amorphous In-Ga-Zn-O (In:Ga:Zn = 2:1:1), In atom (bonded to 6 O; to 7 O without the defect; 2.25 Å from the defect) at an O vacancy (charge 0; the missing O was bonded to 3 In and 1 Zn; nearest metals In at 1.8 Å, Zn at 2.1 Å, In at 2.3 Å, In at 2.3 Å and Ga at 3.3 Å)
functional: r2SCAN
remark: such values missed their lab check, which had only other elements; a learned potential made the glass; the sign means little, as η is near 1
¹¹⁵In nuclear quadrupole coupling constant (C_Q): 225 MHz
quadrupole asymmetry parameter η: 0.95

hydroxylated α-cristobalite SiO₂(101) (single silanols, 4.9 OH/nm²), band of the rock of CH3 bonded to Hf (the higher in wavenumber of 2 such; one mode per cell) at the reacting site after the step O-H* + HfCp2Me2 → O-Hf(C5H5)2Me* + CH4, 1.6 nm² cell
functional: PBEsol
remark: not checked against measurements; the product may have lower forms; rough, from few k-points
in-plane IR intensity per cell (x + y): 7.7 km/mol

interstitial Zn in amorphous ZrSiO₄, charge +2, mean over cells
functional: r2SCAN
remark: a learned potential made the glass
Bader atomic charge of Zn at the TS of the hop: 1.35 e
total spin moment at the transition state (TS) of the hop: 0.0 μ_B
shortest interatomic distance to Zn at the migration transition state: 1.91 angstrom
distortion energy of the amorphous matrix at the saddle point for migration: 2.63 eV

amorphous In-Zn oxide (In:Zn = 1:5), O atom (of a hydroxyl; neighbours Zn at 1.95 Å (which has 4 O), Zn at 2.07 Å (4 O), Zn at 2.17 Å (4 O); H at 1.011 Å; 1.01 Å from the defect) at interstitial H (charge +1; as a hydroxyl; nearest metals Zn at 2.3 Å, Zn at 2.4 Å, Zn at 2.8 Å, Zn at 2.8 Å and Zn at 2.8 Å), 1 eV broadening, energy scale calibrated to ZnO's measured peak
functional: r2SCAN with a full core hole
remark: not checked against measurements; a learned potential made the glass
X-ray absorption cross-section σ at O K-edge peak 1 of 2: 1.08 Mb
O K-edge XAS peak cross-section (peak 2 of 2): 1.55 Mb

(CH₃)₂NNH₂ on Ir(111) precovered with C5HF6O2 (hfac) at 1.9 per nm², 1.61 nm² cell, hfac: hexafluoroacetylacetonate
functional: optB88-vdW//rev-vdW-DF2
remark: the same calculation in rev-vdW-DF2 missed its lab check on clean surfaces
energy of adsorption (negative = exothermic): -2.32 eV

the reaction SiClF3* → SiClF2* + F* on Si-terminated HfSi(210) (axes b < c < a)
functional: rev-vdW-DF2
remark: not checked against measurements
reaction energy relative to isolated adsorbed species, without coadsorbate interactions: -1.40 eV

water-phase oxidation of Si-H in the SiGe model cluster Si(GeH₃)₃-H by peroxyacetic acid with HF, 3 further explicit waters, etchant at 1 mol/L, its parts already together, one-step oxidation
functional: LC-ωPBE-D3(BJ)/SMD//B3LYP-D4
remark: this method missed its lab check
ΔGRC relative to isolated reactants (T = 25 °C): 12.1 kJ/mol
GTS − ΣG(isolated reactants) (25 °C, Si-O and H-O formed, Si-H and O-O cleaved, 4 H transferred): 155.4 kJ/mol
G(product complex) − G(separated reactants) at 25 °C: -389.2 kJ/mol

interstitial H atom in the vicinity of the a-ZrO₂/a-Al₂O₃ interface, 1.6 Å into the amorphous ZrO2 from interface 2, bonded to 1 O at charge +1, bonded to 2 Zr at charge -1
functional: HSE06
remark: one site in one model; its depth differs with its charge
integrated spin density in charge state -1: 0.00 μ_B
H–Zr bond length, the shortest bond of the H atom, in charge state -1: 1.935 angstrom
IAO charge of the H atom, charge state -1: -0.25 e

Si-for-Ir substitution in amorphous Ir₄₅Ta₅₅, mean over sites
functional: PBEsol on r2SCAN geometries
remark: the same calculation in r2SCAN missed its lab check; a learned potential made the glass; only 1 site gave a value; sites were chosen for an easy hop of the host's atom
vacancy-hop activation energy relative to Ir self-diffusion (migration barrier difference minus binding energy): -0.35 eV

CuCl surface with (110) orientation, ligand transfer Cl* + Zn(CH3)2 → CH3* + ZnCl(CH3), which hands CH3 to a top Cu atom (originally bonded to 3 Cl), 1.60 nm² cell
functional: HSE06-D3(BJ)//r2SCAN+rVV10
remark: r2SCAN+rVV10 missed its lab check on barriers; a lower path may exist; the product has a lower form; the whole slab distorted, so it may not be the real surface
overall barrier including desorption (largest rise from any state to a later one): 1.72 eV

Al2SbAs [P-4m2], interstitial C, an ordered alloy
functional: HSE06
shortest C–As separation, defect charge +1: 1.82 angstrom
shortest C–As separation, defect charge 0: 1.83 angstrom
shortest C–As separation, defect charge -1: 1.91 angstrom

antiparallel bilayer of CdI2-type ZnCl2 on GaS midway between AbbA BaC and AbbA CbA stacking, sites lettered from the bottom, anions in capitals, strained to a common lattice
functional: HSE06-D3(BJ) on r2SCAN+rVV10 geometries
remark: not checked against measurements
electrostatic potential step Δφ across the slab (vacuum above minus below): 63.6 mV

Hf/N-terminated HfN(100) with adsorbed Hf(NH₃)I₂
functional: optB88-vdW//rev-vdW-DF2
remark: the same calculation in rev-vdW-DF2 missed its lab check
formation energy taking Hf(s), HI(g), NH₃(g) and H₂(g) as the reference states: -5.37 eV

aqueous [Co(C₂H₆NO)(H₂O)₄]²⁺ ion, octahedral, singlet, ligand bound by 1 alcohol O and 1 amine N; ligand, in any protonation state: ethanolamine
functional: B3LYP-D4/C-PCM with no outer waters
Co–O (ligand alcohol) bond distance: 1.843 angstrom
cobalt–amine nitrogen bond length: 1.923 angstrom
length of the shortest Co–OH₂ bond: 1.933 angstrom
longest Co–OH2 bond length: 1.990 angstrom

GaAs, defect pair of an As vacancy defect and As-site Si, net spin 0 μB at charge +2 and 1 μB at charge +1
functional: r2SCAN
remark: one charge is never the lowest (negative U)
configuration coordinate displacement ΔQ for the +2/+1 transition: 5.40 amu^½ Å
maximum ionic displacement between the +2 and +1 charge states: 0.55 angstrom

Cl/1H-WSe₂ (one Cl atom, free-standing monolayer, one top-side V_Se)
functional: r2SCAN+rVV10
remark: bonds of the sheet break open; the atom probably desorbs more easily than it passes
zero-point correction to the barrier to pass through the sheet from where it lands (from above): 0.00 eV

orthorhombic HfO₂ [Pca2₁, orthorhombic], defect pair of an O vacancy defect and Hf-site Ti, charge +1, spin 1/2, on the O site with 4 Hf at a mean 2.18 Å, about C1 symmetry, nucleus: Ti with 6 O at 1.91 to 2.30 Å, part of the defect and with the most spin
functional: HSE06
remark: the electron may be partly the host's own
atomic spin population (Voronoi partitioning): 0.870 electrons
s contribution to the site's PAW-sphere spin magnetisation: 0.010 electrons
Np↑ − Np↓ in the atom's PAW sphere: 0.007 electrons
d-orbital spin population in the atom's PAW sphere: 0.803 electrons

amorphous In-Ga-Zn-O (In:Ga:Zn = 5:1:3), O atom (bonded to 2 In and 2 Zn; 3.37 Å from the defect) at interstitial H (charge +1; as a hydroxyl; nearest metals Zn at 2.4 Å, Zn at 2.5 Å, Zn at 2.5 Å, In at 2.6 Å and In at 2.7 Å)
functional: LAK on r2SCAN geometries
remark: such values missed their lab check; a learned potential made the glass; the structure isn't a minimum in HSE06; includes a lasting rearrangement of the glass; the sign means little, as η is near 1
¹⁷O quadrupolar coupling constant C_Q: -1.92 MHz

H diffusion along the Σ3 (111)[1-10] symmetric tilt grain boundary in fcc Cu
functional: PBEsol
remark: the same calculation in r2SCAN missed its lab check
excess energy of H on a substitutional site over the most favorable H configuration there: 1.02 eV
excess energy of H on an interstitial site over the most favorable H configuration there: 0.00 eV

initially bare Al(110), then modified (added F: 6.7 per nm²), recoil ejection of AlF from the surface, kick along the outward normal to the group AlF as a whole with ligands that it shared with its neighbours, which has 7 Al-Al and 1 F-Al bonds to the surface and whose Al lies 3.85 Å below the highest atom, 0.90 nm² cell at 0 K, one trajectory after a recoil of 4.446 eV
functional: r2SCAN molecular dynamics
kinetic energy of the AlF centre-of-mass motion normal to the surface after 13.79 fs: 3.59 eV
kinetic energy of the AlF centre-of-mass motion normal to the surface after 26.03 fs: 2.35 eV
kinetic energy of the AlF centre-of-mass motion normal to the surface after 47 fs: 0.98 eV
kinetic energy of the AlF centre-of-mass motion normal to the surface after 79.69 fs: 0.25 eV
kinetic energy of the AlF centre-of-mass motion normal to the surface after 128.72 fs: 0.34 eV
kinetic energy of the AlF centre-of-mass motion normal to the surface after 171.22 fs: 0.27 eV

an As vacancy near the interface of HfO2 on GaAs(110), 7.1 Å into the GaAs from interface 1, the upper (110) face of GaAs against HfO2, at a site bonded to 4 Ga
functional: HSE06
remark: one site in one model; one charge is only metastable; this method missed its lab check
configuration coordinate displacement ΔQ for the +3/+1 transition: 13.9 amu^½ Å

the aqueous equilibrium [Fe(C2H5O7P2)(H2O)4]⁻ ⇌ [Fe(C2H4O7P2)(H2O)4]²⁻ + H⁺, ligand, in any protonation state: 1-hydroxyethane-1,1-diphosphonate
functional: PBE0-D3(BJ)/SMD//B3LYP-D4 with no outer waters and a literature proton hydration energy
remark: the same calculation in ωB97M-V/SMD missed its lab check; the method's mean absolute error on like measurements is 4.1 log units
ionisation constant pKa at 25 °C: 11.6

second transition state for cleavage of the Si-N bond in the silicon nitride cluster model SiF₃-NHSiH₃ by aqueous OH⁻, 6 further explicit waters, etchant at 1 mol/L, associative path; at this point: Si-O forms
functional: B3LYP-D4/C-PCM
Si–N distance to the leaving group: 1.778 angstrom
imaginary frequency magnitude: 58 cm⁻¹
length of the forming Si–O bond: 2.776 angstrom
entering group–reaction centre–leaving group angle: 88 degrees

hydroxylated α-Al₂O₃(0001) termination with 15.3 μ-OH/nm², surface O atom (bonded to 2 Al, and to Hf of the adsorbate; level with the adsorbate-free surface's top heavy atom; O-Al 1.83 to 1.91 Å, O-adsorbate Hf 1.92 Å) beside the adsorbed product of the step O-H* + O-HfCl3* → (O)2HfCl2* + HCl (earlier: HfCl4 binds at O-H and loses Cl as HCl), coverage 0.73 per nm²
functional: r2SCAN on r2SCAN+rVV10 geometries
remark: the product may have lower forms
ground-state partial charge on O from Bader analysis: -1.43 e
Bader charge on O in the core-hole state, including the charge of the hole: -0.84 e